With MS-B86bl, we obtain for NiAs-type MgTe in P63/mmc (remark: doubtful: it includes the strain energy of another functional's geometry) a ΔE (vs. P-3m1 phase) of -7.28 meV/atom. With PBEsol+D3(BJ), we obtain for C18H12CuS12 in P-1 (-0.75% biaxial strain in the (010) plane) a near-Fermi-level density of states (DOS, window half-width ≈ 0.4 eV) of 0.140 states/eV per atom. Calculations on GaAl5P5As in P3m1, trigonal with LDA yield an electron effective mass of 0.33 m_e. Calculations on AgCu3Zn4 in P4/mmm with r²SCAN yield a volume per atom of 13.2 Å³/atom.